Q: What does r2SCAN0+SOC give for K2NaInI4 in No. 10?
A: The calculated widest gap near the Fermi level is 4.273 eV and the calculated gap between filled and empty levels is 4.273 eV.